Calculated properties

At the optB88-vdW//rev-vdW-DF2 level, H2O on Cl/Ir(111) at an Cl precoverage of 7.8 atoms/nm² (A = 1.03 nm²) (remark: the same calculation in rev-vdW-DF2 missed its lab check on clean surfaces; the layer rearranges into a higher form than its reference, and a lower one may exist; the search may have missed a lower arrangement of the layer) shows an adsorption energy, with more negative values meaning stronger binding of -0.87 eV and a ΔE_ads relative to the clean surface (positive = weaker adsorption) of -0.34 eV.